Computed values

At the B3LYP-D4/C-PCM level, the aqueous cleavage of the Cd-S bond of Cd(OH)(H2O)2-SH (a cluster model of CdS) by HCl (3 further explicit waters, etchant at 1 mol/L, its parts already together, a path on which the metal first binds the new group) (remark: this method missed its lab check; the metal has fewer neighbors than in many solids, so may react far more easily than its film; the metal may hold too few waters; ωB97M-V's barriers on metals are below measured ones) shows a Gibbs energy rise at 25 °C (between the two points that set ωB97M-V's barrier) of 66.8 kJ/mol. At the ωB97M-V/SMD//B3LYP-D4 level, the second transition state in the aqueous oxidation of the Si-H bond of Si(OH)-H on an edge of a ten-atom cage cut from silicon and capped with H, as on a (100) face (a cluster model of silicon) by H2O2 with HCl (3 further explicit waters, etchant at 1 mol/L, its parts already together, multistep oxidation; at this point: H transfer) shows a Si-H Wiberg bond order (bond to the leaving group) of 0.92, an intrinsic atomic orbital charge on the central Si of 0.64 e and an intrinsic atomic orbital charge on the leaving H of -0.13 e. According to PBEsol ΔSCF on r²SCAN+rVV10 geometries, an O atom (in C5H15N2O3Sn; bonded to 2 O) of the adsorbed product of the step O-SnMe(NMe2)2* + O3 → O-Sn(NMe2)2(OOOMe)* (earlier: SnMe(NMe2)3 binds at O-H and loses NMe2 as HNMe2) on α-cristobalite SiO2(101) slab with single (Q3) silanols at a coverage of 4.9 nm⁻² (adsorbed at a surface density of 0.61 × 10¹⁴ per cm²) (remark: its lab check passed, but had no case like this; the product may have lower forms; less sure, as electrons probably drifted into a level that the hole pulls down) has a core-level O 1s binding energy (from the vacuum level of the adsorbate-free surface, calibrated to one measured line) of 540.67 eV and a core-level O 1s binding-energy shift (relative to the substrate's own line) of 2.73 eV. According to ωB97M-V/SMD//B3LYP-D4 with no outer waters, the aqueous conversion of [Mn(HNO3)(OH)(H2O)4]²⁺ (octahedral, quintet, ligand bound by 1 O, protonated at O) to [Mn(NO3)(H2O)5]²⁺ (octahedral, quintet, ligand bound by 1 O) (balanced by liquid water; ligand, in any protonation state: nitrate) (remark: not checked against measurements) has a standard Gibbs energy change at 25 °C of -11.0 kJ/mol. According to DD-RSH-CAM, a Mo_Al center in ordered Ga0.5Al0.5Sb in P-4m2, tetragonal (ordered alloy) has a highest stable charge of 1 e and a lowest stable charge of -1 e. At the LAK on r²SCAN geometries level, an O atom (bonded to 2 In and 1 Ga; 3.50 Å from the defect) at an O vacancy holding two H (charge 0; as two H on metals; the missing O was bonded to 3 Ga; nearest metals Ga at 1.9 Å, Ga at 2.3 Å, Ga at 2.4 Å, Ga at 2.9 Å and Ga at 3.0 Å) in amorphous In-Ga oxide (In:Ga = 1:2) (remark: such values missed their lab check; a learned potential made the glass) shows a quadrupole coupling C_Q of ¹⁷O of 3.43 MHz. At the hybrid DFT (HSE06) level, the Sn_In-V_O complex in bixbyite indium oxide (In site type: 6 × O at mean 2.19 Å, spin polarization 0 μB at q = +3 and 1 μB at q = +2) (remark: one charge is never the lowest (negative U); the pair isn't bound at some charges; such values missed their lab check) shows a relaxation energy (charge +3, from the geometry of charge +2) of 0.57 eV, a Huang Rhys factor (charge +3, from the geometry of charge +2) of 16, an effective phonon energy (charge +3, along the +3/+2 configuration coordinate) of 26 meV and an effective phonon energy (charge +2, along the +3/+2 configuration coordinate) of 18 meV. At the r²SCAN+rVV10//rev-vdW-DF2 level, CHCHC(ads) → CHC(ads) + CH(ads) on mixed-terminated (Si/Ti) Ti5Si3(0001) (remark: the same calculation in rev-vdW-DF2 missed its lab check; run without spin, with rev-vdW-DF2's change with spin added; the program warned about an electronic state) shows an activation barrier from the adsorbed reactant of 1.28 eV.